Computed values

Ga substituting for As near the interface of Al2O3 with As-terminated GaAs(001), 6.5 Å into the GaAs from interface 2, the lower As-terminated (001) face of GaAs against Al2O3, at a site bonded to 4 Ga by HSE (remark: one site in one model; not converged with the cell's size; this method missed its lab check) => E_t − E_v (0/-1), GaAs 0.46 eV, E_CBM(GaAs) − ε(0/-1) 0.79 eV, (0/-1) charge transition level above the VBM of amorphous Al2O3 4.15 eV, thermodynamic transition level (0/-1), energy below the conduction band minimum of amorphous Al2O3 1.29 eV
Ga vacancy near the interface between HfO2 and GaAs(110), IF 2, lower (110) GaAs face against HfO2, depth 1.1 Å in GaAs, NN: 3 As, 1 O by HISS (remark: one site in one model; includes a wider rearrangement of the stack; the defect moves or rebonds away from this site; not converged with the cell's size; the same calculation in HSE06 missed its lab check) => E_t − E_v (-1/-3), GaAs 1.14 eV